DFT results

Compound & System & Method & Mean S-Mo bond length between it and the substrate before the kick [Å] & Intra-group S-H bond length in the unkicked structure [Å] & net Bader charge on the group before the kick [e] & pre-kick Bader charge of the kicked S [e] & Mean partial charge from Bader analysis on the molybdenum attached to it before momentum transfer [e] \\
\hline
monolayer MoS₂ with 1.4 H per nm² added & recoil ejection of SH from the surface, SH recoiling as a unit along the outward normal, bound to the surface by 3 S–Mo bonds, its S initially 1.06 Å below the uppermost atom, 1.40 nm² supercell at 0 K & r²SCAN & 2.48 & 1.40 & -0.38 & -0.41 & 1.08 \\